First-principles data

| Compound | Functional | Total energy change from the initial state [eV] |
|---|---|---|
| Si: the Si(001) surface with 2 N and 2 H added, structure ed070d | PBEsol | 0.53 |